Calculated properties

Within HSE06+SOC, K₂Ag₄S₃ (C2/m, #12) is found to have a undoped Seebeck coefficient (600 K) of -52 μV/K and a undoped Seebeck coefficient (900 K) of -11 μV/K.